When monoclinic Be2SiS4 [P21, monoclinic] is calculated with r²SCAN+rVV10, the density is 2.43 g/cm³, the energy above competing phases is 36 meV/atom and the cohesive energy is 4.54 eV/atom. We ran r²SCAN on tetragonal NiMn5N5 [P4/nmm, tetragonal] and found that its density is 6.47 g/cm³, its energy above competing phases is 33 meV/atom, its cohesive energy is 4.57 eV/atom and its states at Fermi level is 0.37 per eV per atom. When orthorhombic In4Te2S [Pnnm, orthorhombic] is calculated with r²SCAN+rVV10, the density is 5.90 g/cm³, the energy above competing phases is 39 meV/atom and the cohesive energy is 3.08 eV/atom. When Cs8Ta6O19 [I4/m] is calculated with r²SCAN, the density is 5.87 g/cm³, the energy above competing phases is -27 meV/atom and the cohesive energy is 6.02 eV/atom. When Ca2Lu3N4 [R-3m] is calculated with r²SCAN, the density is 7.42 g/cm³, the energy above competing phases is 21 meV/atom, the cohesive energy is 5.66 eV/atom and the states at Fermi level is 0.08 per eV per atom. We ran r²SCAN on CaTi2SnO6 [P21/m] and found that its density is 5.01 g/cm³, its energy above competing phases is 112 meV/atom and its cohesive energy is 6.07 eV/atom. When tetragonal K4TeO5 [I4, tetragonal] is calculated with r²SCAN, the density is 3.38 g/cm³, the energy above competing phases is -60 meV/atom and the cohesive energy is 3.59 eV/atom. When hexagonal Ta7Rh6B8 [P6/m, hexagonal] is calculated with r²SCAN, the density is 13.32 g/cm³, the energy above competing phases is 31 meV/atom, the cohesive energy is 7.24 eV/atom and the states at Fermi level is 0.39 per eV per atom. We ran r²SCAN+rVV10 on Au3AsS3 [R3c] and found that its density is 8.46 g/cm³, its energy above competing phases is 15 meV/atom and its cohesive energy is 3.48 eV/atom. We ran r²SCAN on hexagonal Al3BC [P63/mmc, hexagonal] and found that its density is 2.85 g/cm³ and its cohesive energy is 5.11 eV/atom. We ran r²SCAN on tetragonal Ge3As4 [I-42m, tetragonal] and found that its density is 5.23 g/cm³, its energy above competing phases is 60 meV/atom and its cohesive energy is 3.30 eV/atom. When orthorhombic SrBrCl [Pnma, orthorhombic] is calculated with r²SCAN, the density is 4.06 g/cm³ and the cohesive energy is 4.13 eV/atom. We ran r²SCAN on tetragonal YMg4Nb3 [P4/mmm, tetragonal] and found that its density is 4.41 g/cm³, its energy above competing phases is 97 meV/atom, its cohesive energy is 3.74 eV/atom and its states at Fermi level is 0.74 per eV per atom. When orthorhombic Nd2Co3Al9 [Cmcm, orthorhombic] is calculated with r²SCAN, the density is 5.21 g/cm³, the energy above competing phases is 24 meV/atom and the states at Fermi level is 0.45 per eV per atom. When monoclinic AlRh3Ir8V12O48 [C2/m, monoclinic] is calculated with r²SCAN+U, the density is 6.19 g/cm³ and the energy above competing phases is 47 meV/atom. In experiments on NaAlO2 (R-3m), the density is 3.61 g/cm³ (α-NaFeO2 type, high-pressure form, synthesised at 110 kbar and 900 C). We ran r²SCAN on alpha-NaAlO2 [R-3m] and found that its density is 3.63 g/cm³, its energy above competing phases is 28 meV/atom and its cohesive energy is 5.37 eV/atom. When monoclinic NbTeS4 [P21/c, monoclinic] is calculated with vdW-DF3-opt2, the density is 3.88 g/cm³, the energy above competing phases is 88 meV/atom and the states at Fermi level is 0.22 per eV per atom. We ran r²SCAN on 3R-CuRhO2 and found that its density is 7.04 g/cm³, its energy above competing phases is -36 meV/atom and its cohesive energy is 4.56 eV/atom. We ran r²SCAN on orthorhombic BaCuScTeS2 [Cmcm, orthorhombic] and found that its density is 4.76 g/cm³ and its cohesive energy is 4.66 eV/atom. We ran r²SCAN+rVV10 on CsZnScS3 [Cmcm] and found that its density is 3.82 g/cm³, its energy above competing phases is -17 meV/atom and its cohesive energy is 4.34 eV/atom. We ran rev-vdW-DF2 on tetragonal Tl4OsO5 [I4, tetragonal] and found that its density is 9.18 g/cm³ and its energy above competing phases is 65 meV/atom. When tetragonal Ag2InBTe4 [I-4, tetragonal] is calculated with r²SCAN, the density is 6.08 g/cm³, the energy above competing phases is 100 meV/atom and the cohesive energy is 3.03 eV/atom. When rhombohedral Sn2AsSe [R-3m, rhombohedral] is calculated with PBEsol, the density is 6.61 g/cm³, the energy above competing phases is 36 meV/atom and the states at Fermi level is 0.59 per eV per atom. When cubic LiNbZn6 [Fm-3m, cubic] is calculated with r²SCAN, the density is 6.86 g/cm³, the cohesive energy is 2.25 eV/atom and the states at Fermi level is 0.411 per eV per atom. We ran r²SCAN on triclinic Y4Al4O11 [P1, triclinic] and found that its density is 5.23 g/cm³, its energy above competing phases is 82 meV/atom and its cohesive energy is 6.72 eV/atom. Experimentally, CaO2 (I4/mmm) has a density of 3.23 g/cm³. When tetragonal CaO2 [I4/mmm, tetragonal] is calculated with r²SCAN, the density is 3.33 g/cm³, the energy above competing phases is 80 meV/atom and the cohesive energy is 4.67 eV/atom. When Sn2Ge3SiO12 [Cmm2] is calculated with r²SCAN, the density is 6.28 g/cm³, the energy above competing phases is 82 meV/atom and the cohesive energy is 5.12 eV/atom. Experiment gives NiSb (P63/mmc) a density of 8.74 g/cm³ (hexagonal, 298 K). We ran r²SCAN on breithauptite (NiSb) [P63/mmc, hexagonal] and found that its density is 8.75 g/cm³, its energy above competing phases is -76 meV/atom, its cohesive energy is 3.85 eV/atom and its states at Fermi level is 0.43 per eV per atom. We ran r²SCAN+rVV10 on rhombohedral GeSbPSe [R3m, rhombohedral] and found that its density is 5.28 g/cm³, its energy above competing phases is 51 meV/atom, its cohesive energy is 3.36 eV/atom and its states at Fermi level is 0.10 per eV per atom. We ran r²SCAN+U on KCuO2 [C2/m] and found that its density is 3.81 g/cm³ and its energy above competing phases is 56 meV/atom. When rhombohedral Ta2Nb2C3S2 [R3m, rhombohedral] is calculated with r²SCAN+D4, the density is 8.71 g/cm³, the energy above competing phases is 52 meV/atom and the states at Fermi level is 0.21 per eV per atom. When In5Bi3 [I4/mcm] is calculated with r²SCAN+rVV10, the density is 8.85 g/cm³, the cohesive energy is 2.58 eV/atom and the states at Fermi level is 0.486 per eV per atom.